* WO2Cl2* → WOCl2* + O* on Si-terminated tetragonal WSi2(112) with 14.5 preadsorbed Si atoms/nm², slab area 1.24 × 10⁻¹⁴ cm² per cell: rev-vdW-DF2 (remark: this method missed its lab check on clean surfaces' barriers; the surface itself rearranges; the saddle has no imaginary mode on a rigid slab; the search may have missed a lower arrangement of the layer; the saddle is mainly another motion than the bond's breaking) activation energy (Ea) relative to the adsorbed reactant state 0.77 eV
* a-In-Zn-O (cation ratio In:Zn = 5:1), Zn atom (neighbours O at 1.93, 2.02 and 2.08 Å; H at 1.73 Å; nearest metal In at 3.09 Å; 1.73 Å from the defect) at an O vacancy holding one H (charge +1; as H on metal; the missing O was bonded to 2 In and 2 Zn; nearest metals Zn at 1.9 Å, In at 2.2 Å, In at 2.3 Å, Zn at 2.7 Å and In at 3.8 Å): HSE06 on r2SCAN geometries (remark: such values missed their lab check; a learned potential made the glass) ⁶⁷Zn quadrupolar coupling constant C_Q -13.3 MHz, asymmetry parameter of the nuclear quadrupole interaction 0.17
* monoclinic ZrO2 [P21/c], Sc on Zr's site next to Ta on Zr's site, charge +1, spin 1/2, about C1 symmetry, nucleus: Zr with 7 O at 2.06 to 2.23 Å, 2.2 Å from the atom with the most spin: HSE06 (remark: the isotropic part is numerically unsure by about 3 MHz; the isotropic part lacks core polarization) ⁹¹Zr isotropic hyperfine coupling constant 10.1 MHz
* theta-Al2O3, N at the O position, oxygen site having 3 aluminum neighbours, mean distance 1.83 Å, excess of spin-up over spin-down worth 1 μB at charge +2 and 0 μB at charge +1, charge +1 relaxed to a metastable form: HSE06 + one-dimensional multiphonon theory (remark: the repulsion is overstated; such values missed their lab check badly, and real capture can be far faster) direct NMP hole capture cross section, 300 K, charge state +1 6.8e-23 cm², direct NMP hole capture cross section, 450 K, charge state +1 5.2e-22 cm², hole capture coefficient Cp at 300 K by direct multiphonon capture, initial charge state +1 3.1e-16 cm³/s, thermal activation energy of σp near 300 K, hole capture by the defect in charge state +1 0.14 eV
* α-AlF3(01-12) at its sixfold site, reaction Al(CH3)2* + F* → Al vacancy + AlF(CH3)2(g) at a top Al atom (originally bonded to 6 F), 1.92 nm² cell: RPBE//r2SCAN+rVV10 (remark: not checked against measurements) energy change on desorption of the etch product 1.95 eV
* orthorhombic S3Sb2, Pd interstitial defect, best-case growth conditions for incorporation, μ_Pd = -0.71 eV with the elemental standard state as zero: r2SCAN+rVV10 with HSE06 band edges (remark: a lower state may be missing; not checked against measurements) formation energy at the VBM for charge state -2 3.53 eV, energy of defect formation with the Fermi level at the gap centre 1.11 eV
* B2Ti [P6/mmm], vacancy-mediated migration of Mg, on the Ti sublattice, in a pair with one Ti vacancy: optB86b-vdW on r2SCAN geometries (remark: not checked against measurements; activation energies built on it missed their lab check) in-plane migration barrier, (001) plane 5.58 eV, upper bound on the migration barrier for three-dimensional diffusion 8.54 eV, highest saddle-point energy for solute jumps, relative to the most stable solute–vacancy pair 2.69 eV
* clean Si0.25Ge0.75(001) (2 × 1), band of the Si-H stretch of SiH2 bonded to C and Si (2 modes per cell) at the reacting site after the step SiH3CH3(g) → SiH2CH3* + H* (at the two atoms of one dimer (bare Si and bare Si)), computational cell 2.5 nm² in area: rev-vdW-DF2 (remark: the product may have lower forms) intensity-weighted centroid of the harmonic frequencies 2104 cm⁻¹
* amorphous In-Ga-Zn oxide (In:Ga:Zn = 3:2:1), In atom (bonded to 5 O; 2.69 Å from the defect) at interstitial H (charge -1; as a hydroxyl; nearest metals In at 2.6 Å, Zn at 2.6 Å, In at 2.7 Å, Ga at 2.8 Å and Ga at 3.0 Å): r²SCAN (remark: such values missed their lab check, which had only other elements; a learned potential made the glass; it may ionize in a larger cell; metals trap two of the electrons, and in HSE06 such forms are almost never as stable as charge +1) QCC C_Q for In-115 138 MHz, asymmetry parameter of the nuclear quadrupole interaction 0.57
* amorphous Ta3N5, one H2 molecule, at one cell's bottleneck, in a ring of 4 Ta and 4 N atoms, centred 1.98 Å from the nearest atom of the undisturbed glass, closest contact H to N 1.89 Å, at the transition state: r2SCAN+rVV10 (remark: a learned potential made the glass; for the intact gas, which may also react with the glass) molecular Bader charge -0.04 e, internuclear distance of the molecule's bond 0.758 Å, maximum displacement magnitude among the glass matrix atoms 0.21 Å, host strain energy 0.34 eV
* single O atom inserted into amorphous TaC, strongest binding site in one cell, Ta neighbor distances 2.02/2.02/2.06 Å: r²SCAN (remark: a most stable site has a host atom moved to another place, and a lower one may have been missed; a learned potential made the glass) Bader charge on O -1.25 e, estimated partial volume per O atom 3.8 Å3, largest shift in a host atom's position (one carbon atom) 5.10 Å
* amorphous-phase La2Hf2O7, reaction La-O + NH3 → La-NH2 + H-O of one molecule with one La-O bond, at one typical 2.55 Å bond of the attacked LaO8 unit, leaving-group O attached to 1 Hf and 3 La, its other bonds at 101°, 111° and 115° to this one: r2SCAN on r2SCAN+rVV10 geometries (remark: barely checked against measurements; a learned potential made the glass; other bonds change too; probably about 0.2 eV too low, to judge by coupled cluster on molecules; the search is unsure in glasses with a metal; the attacked bond doesn't fully break; a higher saddle may lie on the way) E_act with respect to the molecule's most favorable state next to the bond 0.15 eV
* gaseous GeBrI3, name: bromotriiodogermane: binary-encounter-Bethe (BEB) theory on Hartree-Fock orbitals with an ωB97M-V threshold (remark: this method missed its lab check) peak total electron-impact ionisation cross-section 21.7 Å²
* low quartz (O2Si), S at the O position next to Sn at the Si position, charge -1, spin 1/2, about C1 symmetry, nucleus: S with 1 Si at 2.04 Å and 1 Sn at 2.49 Å, part of the defect, 2.49 Å from the atom with the most spin: r2SCAN on HSE06 geometries (remark: the isotropic part lacks core polarization) ³³S hfcc a_iso 50.3 MHz, b(³³S) [A∥ = a + 2b] 30.5 MHz
* clean Pd(111), surface Pd atom (bonded to H and 9 Pd; level with the adsorbate-free surface's top heavy atom; one of 6 alike) beside reacted AsH3 (split into As (on Pd) and 3 × H (on Pd)), at a coverage of 0.95/nm²: r2SCAN+rVV10 (remark: other products may be lower) length of the Pd–H bond 1.77 Å, shortest Pd–Pd bond 2.72 Å, largest bond length d(Pd–Pd) 2.79 Å
* atomic Br adsorbed on Al-terminated D023-ZrAl3(110): r2SCAN+rVV10//rev-vdW-DF2 (remark: the same calculation in rev-vdW-DF2 missed its lab check on binding energies) ΔG_ads (harmonic approximation, 200 °C, 10 Pa) -2.73 eV, ΔG_ads (harmonic approximation, 300 °C, 10 Pa) -2.53 eV, ΔG_ads (harmonic approximation, 400 °C, 10 Pa) -2.32 eV
* initially bare cubic TaN(100), after adsorbing 15.6 F per nm², reaction 1/2 F2(g) → F(surface), 0.77 nm² cell: RPBE//r2SCAN+rVV10 (remark: not checked against measurements; a rebuilt layer, which a real surface needn't reach; r2SCAN+rVV10's magnetism here may be an artefact; the slab may be too thin; the starting surface has a lower form) average ΔE of reaction over the coverage range from zero to the present coverage -4.25 eV, mean energy of reaction for raising the coverage from 10.4 per nm² to this value -4.55 eV
* the aqueous oxidation of the Si-H bond of SiH(SiH3)2-H (a cluster model of silicon) by H2O2, 2 further explicit waters, etchant at 1 mol/L, multistep oxidation: ωB97M-V/SMD//B3LYP-D4 (remark: this method missed its lab check) electronic energy change on forming the reactant complex from the isolated reactants -18.3 kJ/mol, electronic energy of transition state 1 (silicon–oxygen bond formation) referenced to the infinitely separated reactants 75.7 kJ/mol, relative electronic energy of the adduct intermediate (separated reactants set to zero) 67.9 kJ/mol, SCF energy of TS2 relative to the separated reactants, H-O bond making with Si-H and O-O bond rupture 104.3 kJ/mol, electronic energy of the exit-channel complex relative to the separated-reactant asymptote -441.9 kJ/mol
* GaSb [F-43m], interstitial Zn at the Sb core of the 90° Shockley partial, Burgers vector 1/6⟨112⟩, line along ⟨110⟩, glide plane (111), core structure: glide set, with the double-period reconstruction, one defect per 17.3 Å of line: dielectric-dependent r2SCAN hybrid on r2SCAN geometries (remark: the same calculation in r2SCAN missed its lab check in Si; the core shifts or is rebuilt, so it depends on the defects' spacing; includes the potential of a charged line, which depends on the cell; an electronic state is unsure) Eb to the dislocation (Eb > 0 attractive), EF at midgap, q_core = -2, q_bulk = 0 1.27 eV
* a-In–Ga–Zn–O with cation ratio In:Ga:Zn = 1:4:1, In atom (with a share of the trapped electrons; neighbours O at 2.03, 2.14 and 2.19 Å; nearest metal Ga at 2.53 Å; 3.4 Å from the defect) at interstitial H (charge -1; as a hydroxyl; nearest metals Ga at 2.5 Å, Ga at 2.7 Å, In at 2.7 Å, In at 2.7 Å and Zn at 2.8 Å): HSE06 on r2SCAN geometries (remark: such values missed their lab check, which had only other elements; a learned potential made the glass; metals trap two of the electrons, and in HSE06 such forms are almost never as stable as charge +1; includes a lasting rearrangement of the glass) QCC C_Q for In-115 -440 MHz, asymmetry parameter of the nuclear quadrupole interaction 0.69
* I in place of one Si atom 3.4 Å below the Si/Ti-terminated TiSi(210) surface, axes b < c < a: rev-vdW-DF2 (remark: this method missed its lab check on pure metals) E_f(I_Si) vs. HI(g) − 0.5 H2(g) and solid Si 3.64 eV, ΔE_seg (this site minus the equivalent site at 5.0 Å depth) 0.04 eV
* C diffusion along the coherent interface of Ir(111) with Ru(0001), matched at 1:1 surface cells, rotated by 0°, Ru strained by 0.5% and 0.5%: PBEsol (remark: the same calculation in r2SCAN missed its lab check; an idealized interface) excess energy of C on a substitutional site over the most favorable C configuration there 2.10 eV, excess energy of C on an interstitial site over the most favorable C configuration there 0.00 eV
* pristine Si0.5Ge0.5(100) with buckled dimers in a p(2×2) arrangement, surface Ge atom (bonded to 2 Si and Ge, and to Al of the adsorbate; 0.3 Å below the adsorbate-free surface's top heavy atom) beside intact adsorbed AlMe2Cl, at a coverage of 0.82/nm²: r2SCAN on r2SCAN+rVV10 geometries (remark: one random arrangement of the alloy; at best metastable, as a reacted form is lower) ground-state partial charge on Ge from Bader analysis -0.53 e, Bader charge on Ge in the core-hole state, including the charge of the hole -0.93 e
* wurtzite GaN, Be at the Ga position next to Zn at the Ga position, charge -1, spin 1/2, about C1 symmetry, nucleus: Ga with 4 N at 1.93 to 1.96 Å, 1.96 Å from the atom with the most spin: PBEsol on HSE06 geometries (remark: the isotropic part lacks core polarization) ⁶⁹Ga isotropic hyperfine coupling -67.6 MHz, ⁶⁹Ga anisotropic hyperfine parameter b (A∥ = a + 2b) 2.42 MHz